Computed values

- SrOs2O6 (R32), element: Os: r2SCAN+U+V (U and V by linear response) largest moment of an atom by r2SCAN+U+V 1.25 μB
- AgTi$_{2}$S$_{4}$ (Fd-3m, cubic): r2SCAN net magnetic moment 0.13 μB per atom
- BaZn$_{2}$As$_{2}$ (P-3m1, trigonal): PBE density 5.64 g/cm³, cohesive energy 2.67 eV/atom
- NaTl$_{2}$MoF$_{6}$ (Fm-3m, cubic): PBE formation energy -2.21 eV per atom
- Sc$_{2}$Mn$_{3}$Al$_{4}$ (I4/mmm, tetragonal): r2SCAN shear modulus 50 GPa, Young's modulus 126 GPa
- BaMgAsH (P6$_{3}$mc, hexagonal): PBE net magnetic moment 0.00 μB per atom
- SeO2 (Ama2): r2SCAN+rVV10 density 4.42 g/cm³, energy above competing phases 7 meV/atom, cohesive energy 3.55 eV/atom [lab value: SeO2 (selenolite, P42/mbc): density = 4.16 g/cm³ (calculated from X-ray cell)]
- Zr$_{4}$MoCoSi$_{2}$ (I4/mcm, tetragonal): r2SCAN formation energy -0.56 eV per atom
- ZnB2O4 (I-4), compare: mixture: RPBE volume in RPBE 8.77 Å³ per atom, formation energy in RPBE -1.944 eV per atom
- Pd$_{2}$O$_{3}$ (R-3c, rhombohedral): r2SCAN formation energy -0.37 eV per atom
- ZnZr(BO$_{3}$)$_{2}$ (R-3, rhombohedral): an optimally tuned hybrid (PBE-based, with a spin-orbit correction) theoretical excess of the least direct gap over the band gap, by the optimally tuned hybrid 0.00 eV
- KAcSiS$_{4}$ (Ama2, orthorhombic): HSEsol volume 25.4 Å³ per atom